We ran r2SCAN on Ru$_2$NiSi$_6$ (space group Immm) (remark: doubtful: it includes the strain energy of another functional's geometry) and found that its ΔH$_f$ is -0.36 eV/atom.

When Ga$_5$AlN$_6$ (space group R3) (+1.6% uniaxial strain parallel to [0001]) is calculated with PBE, the average volume per atom is 11.7 Å^3/atom.

We ran WC on hexagonal Mg$_2$Ni (space group P6$_2$22) and found that its calculated E$_{gap}$ is 0.00 eV.

We ran HSE06@PBE on W3MoTe8 (space group P-6m2) (+2.4% uniaxial strain along [11-20]) and found that its calculated E$_{gap}$ is 1.10 eV.

We ran PBE on Mn$_2$PCl (space group Cm) and found that its average volume per atom is 18.8 Å^3/atom.

We ran PBEsol on wurtzite CdTe (space group P6$_3$mc) (+1% uniaxial strain parallel to [1$\bar{1}$00]) and found that its strain energy is 0.387 meV per atom and its axial stress under uniaxial loading (tensile positive) is 0.406 GPa.

When VSnSSe$_3$ (space group P3m1) is calculated with PBE+D3(BJ), the a-axis lattice constant is 3.591 Å, the lattice parameter c is 11.63 Å, the D$_{calc}$ is 5.608 g cm⁻³ and the mean NN distance is 2.566 Å.

When KNbO$_3$ (space group R$\bar{3}$) is calculated with PBE (remark: doubtful: it includes the strain energy of another functional's geometry), the energy relative to the R3m phase is -1.55 meV per atom.

When In$_6$Ga$_2$Se$_5$S$_3$ (space group Pm) (-1.6% (001) biaxial strain) is calculated with PBE+D3(BJ), the electron band mass is 0.13 m_e.

When SnSi2O6 (space group C222) is calculated with r2SCAN (remark: doubtful: it includes the strain energy of another functional's geometry), the ΔH$_f$ is -2.41 eV/atom.

We ran PBEsol on Ge3STe2 (space group P-3m1) (remark: doubtful: the gap is so narrow that the bands may be inverted) and found that its electron band mass is 0.10 m_e.

When ZrMoSi4 (space group P2) is calculated with MACE-MPA-0 (machine-learned potential), the bulk modulus B$_0$ is 193 GPa.

We ran PBEsol on CaCdZn$_2$O$_4$ (space group Amm2) (+1.5% (010) biaxial strain) and found that its average volume per atom is 14.9 Å^3/atom.

We ran PBE on ReMoSe$_4$ (space group P2$_1$/m) (remark: doubtful: it includes the strain energy of another functional's geometry) and found that its ΔH$_f$ is -0.39 eV/atom.

We ran PBEsol on AlB$_2$ (space group P6/mmm) and found that its average DOS within approximately ±0.2 eV of the Fermi level is 0.125 states/eV per atom.

When Si2GeSn (space group R3m) (+2.4% uniaxial strain along [1-100]) is calculated with rSCAN, the average volume per atom is 24.7 Å^3/atom.